Within HSE06 hybrid DFT, NaYbS2 (space group R-3m) (-2% uniaxial strain along [0001]) (remark: 4f levels left out) is found to have a theoretical lowest direct bandgap of 4.297 eV.